crystal, space group, system, functional, remark, result
gaseous PbCl4, -, name: lead tetrachloride, ωB97X-D3(BJ), -, zero point energy (ZPE) 0.121 eV; smallest harmonic wavenumber 81 cm-1; highest ν_harm 376 cm-1
the (013) twin boundary in monoclinic HfO2, -, -, DFT-PBEsol, "from thin grains and few k-points, so it can be tenths of an eV off; a lower structure may exist; may depend on the cell's size", highest occupied level relative to the bulk valence band maximum 0.25 eV; lowest unoccupied level minus the bulk CBM 0.10 eV
monoclinic ZrO2, P21/c, "C substitutional on O, charge -1, spin 1/2, on the O site with 4 Zr at a mean 2.21 Å, about C1 symmetry, nucleus: O with 3 Zr at 2.05 to 2.17 Å, 2.96 Å from the atom with the most spin", r2SCAN on HSE06 geometries, this charge is never the stable one; in a test radical the isotropic part was over 25% off the all-electron value, "¹⁷O isotropic hyperfine coupling constant -7.59 MHz; axial component of the ¹⁷O hyperfine tensor, (A∥ − A_iso)/2 -3.71 MHz"
W, Im-3m, "interstitial N, under 1 bar each of NH3 and H2, if no compound forms", PBEsol on rescaled r2SCAN geometries, the same calculation in r2SCAN missed its lab check on heats of solution, log₁₀ solubility of N (N/host atomic ratio) at 100 °C -26.1; log₁₀ solubility of N (N/host atomic ratio) at 400 °C -13.7; log₁₀ solubility of N (N/host atomic ratio) at 800 °C -7.7
amorphous InGaZnO4 (a-InGaZnO4), -, "O atom (bonded to 2 In and 1 Zn; to 2 In, 1 Ga and 1 Zn without the defect; 2.51 Å from the defect) at an O vacancy (charge +2; the missing O was bonded to 2 In and 2 Ga; nearest metals Ga at 2.2 Å, In at 2.3 Å, Ga at 2.3 Å, In at 2.7 Å and Zn at 3.0 Å)", HSE06 on r2SCAN geometries, such values missed their lab check; a learned potential made the glass; includes a lasting rearrangement of the glass, ¹⁷O quadrupole coupling C_Q (eQV_zz/h) 5.38 MHz
the reaction Rh(CH2CHCH2)3* + H* → Rh(CH2CHCH2)2* + CH3CHCH2* on Si-terminated MnP-type RhSi(011) (axes b < a < c), -, -, r2SCAN+rVV10//rev-vdW-DF2, this method puts whole depositions too far uphill, reaction energy with each species adsorbed separately -2.39 eV
Si0.5Ge0.5(100)-2×1 capped with one H per dimer atom, -, "etch step Cl2(g) → Cl (on a further Si) + Cl (on a further Si), with the surface's Ge-Si and Ge-Si parted (the first reaction of Cl2 near the Ge-Ge back bond of (*Ge)2(*SiH)GeH), surface unit cell of 1.22 nm²", RPBE//r2SCAN+rVV10, r2SCAN+rVV10 missed its lab check on barriers; a lower path may exist; another bond may react more easily; one random arrangement of the alloy; the path was followed in a higher electronic state, activation energy from the adsorbed state 0.39 eV; apparent activation barrier relative to the separated reactants 0.45 eV; reverse activation energy from an intermediate 1.63 eV; overall energy barrier (largest energy rise from any state to any later state) 0.53 eV
fluorinated β-Ga2O3 (010) surface with an F coverage of 11.6 nm⁻², -, "reaction Ga(OCH3)* + F* + CH3OH(g) → Ga(OCH3)2* + HF(g) at a top Ga atom (originally bonded to 3 F and 2 O), surface unit cell of 1.37 nm²", ωB97M-V//r2SCAN+rVV10, "not checked against measurements; the surface is metastable, as it has a lower form", reaction energy of the ligand's uptake -0.12 eV
step in which adsorbed CH3C(C)CCH2 and adsorbed O react to give adsorbed CH3C(C)CCH and adsorbed OH on Ru(0001), -, -, harmonic transition-state theory on rev-vdW-DF2, this method missed its lab check on barriers, "log10 of the forward rate coefficient in s⁻¹ per surface site at 200 °C, for unit coverages of the reactants -1.1; log10 of the forward rate coefficient in s⁻¹ per surface site at 300 °C, for unit coverages of the reactants 1.5; log10 of the forward rate coefficient in s⁻¹ per surface site at 400 °C, for unit coverages of the reactants 3.2; base-10 logarithm of the per-site reverse rate constant in s⁻¹ at 300 °C and unit coverages 4.2"
"one Al adatom on free-standing monolayer 1H-MoS2 with two S vacancies, one per face at the closest possible separation, under 4% biaxial tensile strain", -, -, HSE06+rVV10 on r2SCAN+rVV10 geometries, the same calculation in r2SCAN+rVV10 missed its lab check, "binding energy at the global-minimum site with respect to the free atom, positive if bound 4.19 eV; transition-state energy relative to the isolated atom, for passage through the sheet -3.14 eV; lowest-energy-site energy with respect to an adatom on the pristine monolayer -1.81 eV; energy difference between the penetration transition state and an adatom on the pristine sheet, positive if the transition state is higher -0.77 eV"
amorphous Si3N4 with 4.3 NH2 and 4.3 NH per nm², -, "bis(cyclopentadienyl)dimethylhafnium adsorbed on a full inhibitor layer of acetic acid (bound by AcOH + NH2* → C2H3O2* + NH3; 4.3 per nm²), 1.16 nm² cell", optB88-vdW//r2SCAN+rVV10, not checked against measurements; one patch of a glass that a learned potential made; the slab has a lower form, molecular ΔE_ads (negative for binding) -1.08 eV
wurtzite GaN, -, "Nb substitutional on Ga, spin magnetic moments of 0 and 1 μB in charge states +2 and +1, respectively", DFT-r2SCAN, "such barriers missed their lab check, and real ones can be far lower", "classical barrier for electron capture at charge state +2 (configuration-coordinate diagram) 0.01 eV; nonradiative electron capture barrier in the Marcus approximation, charge state +2 before capture 0.01 eV; classical activation energy for hole capture at charge +1, from the CC diagram 0.71 eV; ΔEb for h⁺ capture (Marcus), initial charge state +1 0.73 eV"